Computed values

formula  symmetry  system  functional  remark  result
Ga dangling bond back-bonded to three N atoms near the HfO$_2$/GaN(0001) interface  -  0.7 Å deep in GaN, interface 1, Ga-face (0001) GaN/HfO$_2$  TASK  one site in one model; the same calculation in HSE06 failed its lab check on Si and SiC  +1/0 trap level above the GaN valence band edge 2.32 eV; 0/-1 trap level above the GaN valence band edge 2.98 eV
amorphous Ga-Zn oxide (Ga:Zn = 1:2)  -  Zn atom (bonded to 4 O at 1.93 to 2.01 Å), defect-free, quenched sample 2  r2SCAN  such values missed their lab check; a learned potential made the glass  QCC C_Q for Zn-67 26.4 MHz; quadrupole asymmetry parameter η 0.28
otherwise H-terminated Si(110)  -  band of the rock of GeH3 bonded to Si (mixed with the motion of the slab's own bonds; 2 modes per cell) at the reacting site after the step GeH4(g) → GeH3* + H* (at two bonded surface atoms (bare Si and bare Si)), simulation cell of 1.3 nm²  r2SCAN+rVV10  the product may have lower forms  intensity-weighted harmonic frequency ΣI_iω_i/ΣI_i 487 cm^-1
reaction of adsorbed WCl$_6$ with adsorbed Si to form adsorbed WCl$_5$ and adsorbed SiCl on the Si-terminated (112) surface of WSi$_2$ in the tetragonal structure  -  -  optB88-vdW//rev-vdW-DF2  the same calculation in rev-vdW-DF2 missed its lab check  E$_{act}$ vs. separately adsorbed reactants 0.70 eV
intermediate in the gas-phase formation of NbClF$_4$ and TiCl$_3$F from NbF$_5$ and TiCl$_4$ via ligand exchange  -  S = 0, new bonds formed and old bonds not yet broken  PW6B95-D3(BJ)//ωB97X-D3(BJ)  not checked against measurements  enthalpy relative to the separated reactants at 298 K -34.9 kJ mol⁻¹
amorphous In-Ga-Zn oxide (In:Ga:Zn = 5:1:6)  -  Zn atom (with a share of the trapped electrons; neighbours O at 1.97, 1.97 and 2.00 Å; nearest metal In at 2.56 Å; 2.48 Å from the defect) at an O vacancy holding one H (charge -1; as H on metal; the missing O was bonded to 2 In and 2 Zn; nearest metals Zn at 1.9 Å, In at 2.1 Å, In at 2.1 Å, Zn at 2.5 Å and In at 3.2 Å)  HSE06 on r2SCAN geometries  such values missed their lab check; a learned potential made the glass; it may ionize in a larger cell; metals trap two of the electrons, and in HSE06 such forms are almost never as stable as charge +1; the sign means little, as η is near 1  QCC C_Q for Zn-67 -12.8 MHz; quadrupole asymmetry parameter η 0.76
dissociation of adsorbed CH$_3$N(CH)CHCN(CH$_3$)CH$_3$ into adsorbed CH$_3$N(CH)CHCN(CH$_2$)CH$_3$ and H on Co(0001)  -  -  harmonic transition-state theory on rev-vdW-DF2  this method missed its lab check on barriers  log10 k$_{fwd}$ (s⁻¹) at 200 °C 5.9; log10 k$_{fwd}$ (s⁻¹) at 300 °C 7.1; log10 k$_{fwd}$ (s⁻¹) at 400 °C 8.0; log10 of the reverse reaction rate per site in s⁻¹ at unit coverages and 300 °C 4.8
low-density a-InGaZnO$_4$ (ρ = 5.53 g/cm³)  -  O atom (bonded to 1 In and 2 Zn; 2.49 Å from the defect) at interstitial H (charge -1; as H on metal; nearest metals Zn at 1.6 Å, In at 2.0 Å, Zn at 3.2 Å, Zn at 3.3 Å and In at 3.7 Å)  r2SCAN  not checked against measurements; a learned potential made the glass; usually not the lowest form at this charge; without the cell's charged background, about 0.2 eV higher per unit of positive charge; with the core hole its sign may differ  O 1s binding energy shift in the initial-state approximation, relative to the O mean in the pristine film -0.68 eV; initial-state oxygen 1s core-electron binding energy minus that of the same atom without the defect -0.55 eV
the reaction Al(acac)I2* → Al(acac)I* + I* on Al/Co-terminated CoAl(110)  -  acac: acetylacetonate  r2SCAN+rVV10//rev-vdW-DF2  this method puts whole depositions too far uphill; an adsorbate has partly split; a pose with a barely broken bond is lower; the slab's lower magnetic state isn't used  energy of reaction with all species adsorbed separately 0.07 eV
the fcc Au(111) / fcc Ir(111) junction  -  listed from the bottom up, matched at 12:13 surface cells, strained by up to 1.5%, each crystal's close-packed rows turned from the last one's by 16°  r2SCAN  this method missed its lab check; an idealized interface  work of adhesion between bottom Au and top Ir 2.41 J m-2
Ir(111) substrate with a pseudomorphic Pd coating  -  -  PBEsol  the same calculation in r2SCAN+rVV10 missed its lab check on wetting  ΔE$_f$ (ML 1) per atom vs. unstrained bulk metal, negative for wetting -0.34 eV; layer 2 addition energy per atom, relative to the equilibrium bulk metal -0.06 eV; layer 3 addition energy per atom, relative to the equilibrium bulk metal 0.04 eV; surface energy change Δγ at 1 ML, with the film metal referenced to its bulk -0.85 J m-2; adsorption energy per atom of the first monolayer, free-atom reference (positive = exothermic) 4.78 eV; energy per atom for the first ML to go subsurface, under the outermost substrate layer 0.57 eV
near-interface N dangling bond with two Si back bonds for Si$_3$N$_4$ on polar-oriented Al$_{0.25}$Ga$_{0.75}$N  -  2.7 Å into the amorphous Si3N4 from interface 1, the metal face, (0001), of Al0.25Ga0.75N against Si3N4, total charge 0, reaction: N• + H2 → N-H + H  RPBE + transition-state theory with a kT/h prefactor  one path at one site in one model; the released atom ends up bonded, not free; not checked against measurements  lg(k$_f$/s⁻¹), ZPE-corrected, at 125 °C 10.8; lg(k$_f$/s⁻¹), ZPE-corrected, at 400 °C 11.9; log10 k$_r$ (s⁻¹, ZPE-corrected, T = 125 °C) -4.8; log10 k$_r$ (s⁻¹, ZPE-corrected, T = 400 °C) 2.7
gaseous bis(ethylcyclopentadienyl)ruthenium (Ru(EtCp)2)  -  C atom (bonded to 3 C and Ru; one of 2 alike), free gas-phase molecule  PBEsol ΔSCF on r2SCAN+rVV10 geometries  its lab check passed, but lacked some of these elements  C 1s core ionization energy (vacuum-level reference, calibrated using one measured peak) 290.12 eV; C 1s core-level shift with respect to C bound to 4 H atoms in gaseous CH$_4$ -0.72 eV
the gas-phase dissociative ionization e⁻ + GaCl3(py) → GaCl2(py)⁺ + Cl + 2 e⁻  -  py: pyridine  ωB97M-V//ωB97X-D3(BJ)  not checked against measurements  thermochemical threshold at 0 K 10.52 eV
the aqueous reaction NH3 + SiBr(SiH3)3 → HBr + Si(NH2)(SiH3)3  -  undissociated molecules at 1 mol/L in pure water, no explicit solvent  PBE0-D3(BJ)/SMD//B3LYP-D4  checked against only a few measurements  reaction free energy at 25 °C 65.3 kJ mol⁻¹
gaseous TiCl(NH3)⁺  -  triplet, cation of: amminechlorotitanium  ωB97M-V//ωB97X-D3(BJ)  the singlet is spin-contaminated, so the true gap is probably about twice this  singlet–triplet splitting ΔE$_{ST}$ (singlet minus triplet, no ZPE) 0.38 eV
α-Al$_2$O$_3$  -  C–C defect pair ($\mathrm{C_{O}}$–$\mathrm{C_{Al}}$), charge -3, C1 symmetry, atom: the other of the defect's two C, with 1 C and 1 Al as neighbours  r2SCAN  -  C-C-Al angle 142 degrees
clean Cu(111)  -  RuO4 adsorbed on a full inhibitor layer of 1-hexyne (bound by BuCCH → C6H9* + ½ H2; 6.1 per nm²), less one molecule per cell,, supercell area of 1.48 nm²  transition-state theory on rev-vdW-DF2//r2SCAN+rVV10  not checked against measurements; the inhibitors move aside, over an unknown barrier; with estimated vibrations  activation energy for molecular desorption from the Arrhenius equation at 250 °C 2.67 eV; log10 k$_{des}$ (k$_{des}$ in s⁻¹) for desorption of the intact molecule at 150 °C -14.8; log10 k$_{des}$ (k$_{des}$ in s⁻¹) for desorption of the intact molecule at 250 °C -8.7; log10 k$_{des}$ (k$_{des}$ in s⁻¹) for desorption of the intact molecule at 350 °C -4.6
gas-phase silylation reaction ZnCl$_2$ + SiH$_4$ → Zn(SiH$_3$)Cl + HCl  -  -  transition-state theory with Eckart tunneling on CCSD(T)//ωB97X-D3(BJ)  not checked against measurements; its basis overbinds saddles with such heavy atoms, so the barrier is probably too low  log₁₀[k$_∞$(100 °C)/(cm³ molec⁻¹ s⁻¹)] -33.6; log₁₀[k$_∞$(200 °C)/(cm³ molec⁻¹ s⁻¹)] -28.9; log₁₀[k$_∞$(300 °C)/(cm³ molec⁻¹ s⁻¹)] -25.8; log₁₀[k$_∞$(400 °C)/(cm³ molec⁻¹ s⁻¹)] -23.6
a shorted capacitor of wurtzite Al0.67Sc0.33N (0001) between Mo(110) electrodes  -  8 cation planes thick, ordered alloy with zigzag chains of the rarer cation, bcc Mo strained to fit the film, abrupt single-domain model, with 1 N added for each outermost cation at its top interface, polarized away from the top interface  LDA on r2SCAN+rVV10 geometries  not checked against measurements; an electrode reconstructed; includes any change in the interface's reconstruction  formation energy with respect to the stoichiometric interface and N$_2$ at 0 K, without corrections -1.10 eV per N added
5-cation-layer free-standing (111) slab of cubic P-43m ZrO$_2$  -  at -6% biaxial strain, bare, held to its symmetry  r2SCAN on r2SCAN+rVV10 geometries  not checked against measurements; keeps its phase only while its symmetry is held  vacuum-level shift on going from the negatively to the positively polarised face -0.19 eV
gas-phase reaction MoO2Br2 + SiF(OSiH3)3 → MoO2BrF + SiBr(OSiH3)3  -  second reactant: a molecular model of a fluoride; surface modeled: silica  transition-state theory with Eckart tunneling on r2SCAN-D4//ωB97X-D3(BJ)  not checked against measurements  log₁₀[k$_∞$(100 °C)/(cm³ molec⁻¹ s⁻¹)] -33.0; log₁₀[k$_∞$(200 °C)/(cm³ molec⁻¹ s⁻¹)] -29.6; log₁₀[k$_∞$(300 °C)/(cm³ molec⁻¹ s⁻¹)] -27.3; log₁₀[k$_∞$(400 °C)/(cm³ molec⁻¹ s⁻¹)] -25.7
(In, Li) co-doped anatase TiO$_2$ (1 In_Ti + 1 Li_i in 8 f.u.)  -  lowest-energy configuration found, zero stress, space group Cm, ideal anatase axes with a ≤ b  r2SCAN+rVV10  not checked against measurements  unit-cell dimension a 3.822 Å; cell length b 3.851 Å; unit-cell dimension c 9.659 Å; volume per formula unit 35.54 Å³; greatest deviation of any interaxial angle from 90° 0.2 degrees
gas-phase reaction HfCl4 + C6H5OH → Hf(OC6H5)Cl3 + HCl  -  second reactant: a molecular model of a phenolic hydroxyl; surface modeled: an oxidised carbon mask, or a resist  ωB97M-V//ωB97X-D3(BJ)  not checked against measurements  H(products) − H(reactants) at 298 K 0.8 kJ mol⁻¹; ΔG$_{rxn}$ (100 °C, 1 bar) 0.3 kJ mol⁻¹; ΔG$_{rxn}$ (200 °C, 1 bar) 1.1 kJ mol⁻¹; ΔG$_{rxn}$ (300 °C, 1 bar) 1.9 kJ mol⁻¹; ΔG$_{rxn}$ (400 °C, 1 bar) 2.8 kJ mol⁻¹
Mo  Im-3m, no. 229  sheared along [-1-11] on (123), cell otherwise free to relax  r2SCAN  -  shortest Mo–Mo bond length at peak stress among bonds present in the unstrained crystal 2.62 Å; maximum Mo-Mo distance at maximum stress among pairs that are neighbors at zero strain 3.41 Å
aqueous silicon oxynitride etch step in which water breaks the Si-N bond of the model cluster Si(NHSiH$_3$)(OSiH$_3$)(OH)-NHSiH$_3$ with the help of H$_3$PO$_4$  -  3 added explicit waters, c(etchant) = 1 mol/L, along the associative path  ωB97M-V/SMD//B3LYP-D4  this method missed its lab check; ωB97M-V's Si-N barriers are far below those from measured etch rates  gas-phase electronic contribution to ΔG‡ at 25 °C -77.3 kJ mol⁻¹; continuum solvation correction ΔΔG_solv to the free-energy barrier at 25 °C 47.9 kJ mol⁻¹; ZPE part of the Gibbs barrier (25 °C) 17.8 kJ mol⁻¹; ΔH‡_thermal (25 °C, excl. ZPE) -3.8 kJ mol⁻¹; entropy term (-TΔS) of the free energy barrier at 25 °C 66.5 kJ mol⁻¹
the gas-phase dissociation TiCl(OH) → TiCl + OH  -  -  r2SCAN-D4//ωB97X-D3(BJ)  not checked against measurements  0 K bond dissociation energy 5.17 eV
HfO$_2$, tetragonal, S.G. P42/nmc, 12.5% of cation sites occupied by Sn  -  zero external stress, random alloy modelled by one Hf$_{28}$Sn$_4$O$_{64}$ SQS  r2SCAN  the same calculation in r2SCAN+rVV10 missed its lab check; the tetragonal cell is distorted, and is tetragonal only on average  total energy difference with respect to the polar Pca2_1 polymorph 58.3 meV per formula unit
peroxide O-O bond arising from self-trapping of holes (net charge +2) in amorphous In-Ga-Zn-O with [In]:[Ga]:[Zn] = 3:1:2  -  residing within a few Å of oxygen at the upper edge of the valence band, initially bound to gallium at 1.97 Å and to zinc at 1.97, 2.01 and 2.03 Å  HISS  a learned potential made the glass; not checked against measurements, and a related check on crystals missed; one site in one model  (2+/0) defect level below the bottom of the conduction band 1.74 eV; (2+/0) defect level above the top of the valence band 1.37 eV
non-crystalline Ta$_2$O$_5$ with 4.7 surface OH groups per square nanometer  -  Hf(NO3)4 adsorbed, 1.27 nm² surface unit cell, gas-phase pressure of 10 Pa  transition-state theory on r2SCAN+rVV10  not checked against measurements; one patch of a glass that a learned potential made; the slab has a lower form  log10 of the equilibrium site occupancy (fraction of sites) by the intact molecule at 250 °C, neglecting reactions 0.0
zinc-blende SiGe  F-43m  P on Si's site next to a vacancy of Si, an ordered alloy, charge 0, spin 1/2, about C1 symmetry, nucleus: Si with 4 Ge at 2.40 to 2.41 Å, 2.4 Å from the atom with the most spin  DD-PBE0 on HSE06 geometries  the ground state is unsure; the isotropic part lacks core polarization  isotropic HFCC of ²⁹Si -9.48 MHz; ²⁹Si dipolar hyperfine coupling T (A∥ = a$_{iso}$ + 2T) -4.35 MHz
dissociation of adsorbed CH$_2$CHCCH$_2$O into adsorbed CHCHCCH$_2$O and H on Ru(10-15)  -  -  optB88-vdW//rev-vdW-DF2  not checked against measurements  energy of reaction with all species adsorbed separately -0.35 eV